When a Ge vacancy with added 4 H near the interface of pseudomorphic Si0.5Ge0.5 on Si(001) (3.5 Å into the Si0.5Ge0.5 from interface 1) is calculated with HSE06 (remark: one site in one model; not checked against measurements), the binding energy (positive if bound) relative to 4 separate atoms of interstitial H 8.1 Å into the Si0.5Ge0.5 (Fermi level at mid-gap of Si0.5Ge0.5) is 7.71 eV and the binding energy (positive if bound) relative to 4 separate atoms of interstitial H 8.1 Å into the Si0.5Ge0.5 (Fermi level at the CBM of Si0.5Ge0.5) is 5.55 eV.